Simulation summary

formula & space group & theory & remark & result \\
\hline
Sr2CdSe2F2 & P-4m2 & DFT-r2SCAN & doubtful & hole mass (harmonic mean over directions) 0.782 m_e \\
monoclinic KCP & Cc, no. 9 & DFT-PBEsol & - & hole mass (harmonic mean over directions) 1.680 m_e \\
monoclinic CdZnMg2Se4 & Cm, no. 8 & WC & - & hole mass (harmonic mean over directions) 0.376 m_e; energy of mixing from MgCdSe2 and MgZnSe2 in the Cm structure 4.804 meV/atom \\
hexagonal CaLiAs & P-6m2, no. 187 & LDA (VWN)+SOC & doubtful: the gap is so narrow that the bands may be inverted & hole mass (harmonic mean over directions) 0.447 m_e \\
In2Ga2S3Se & R3m & rev-vdW-DF2 & - & hole mass (harmonic mean over directions) 0.313 m_e \\
tetragonal Bi2Sr5O2 & P4/mmm, no. 123 & DFT-PBEsol & - & hole mass (harmonic mean over directions) 0.166 m_e; shear modulus (Hill average) 25.98 GPa; Young's modulus (Hill average) 65.56 GPa; elastic constant C11 72.63 GPa; elastic constant C12 48.03 GPa; elastic constant C13 21.59 GPa \\
monoclinic SnGeSi2O8 & C2/m, no. 12 & v2-sregTM & - & hole mass (harmonic mean over directions) 1.331 m_e \\
HgZn7S6Se2 & P3m1 & DFT-PBEsol & - & hole mass (harmonic mean over directions) 0.441 m_e; shear modulus (Hill average) 29.38 GPa; Young's modulus (Hill average) 77.53 GPa; elastic constant C11 110.8 GPa; elastic constant C12 54.08 GPa \\
hexagonal KBC & P63/mmc, no. 194 & DFT-r2SCAN & - & hole mass (harmonic mean over directions) 0.528 m_e \\
rhombohedral Cd4SSeTe2 & R3m, no. 160 & r²SCAN+rVV10 & - & hole mass (harmonic mean over directions) 0.220 m_e \\
MgSnSeO6 & P312 & DFT-r2SCAN & doubtful & hole mass (harmonic mean over directions) 3.919 m_e \\
tetragonal InCs4F5 & I4, no. 79 & DFT-PBEsol & - & hole mass (harmonic mean over directions) 2.346 m_e \\
monoclinic V2SrO6 & C2/m, no. 12 & DFT-PBEsol & doubtful & hole mass (harmonic mean over directions) 7.161 m_e \\
rhombohedral Zn5Cd2BeSe8 & R3m, no. 160 & DFT-r2SCAN & - & hole mass (harmonic mean over directions) 0.411 m_e \\
tetragonal BeMgGe2P4 & I-4, no. 82 & DFT (LDA) & - & hole mass (harmonic mean over directions) 0.278 m_e \\
cubic CrBa2SbO6 & Fm-3m, no. 225 & DFT-HSE06 & doubtful & hole mass (harmonic mean over directions) 2.646 m_e \\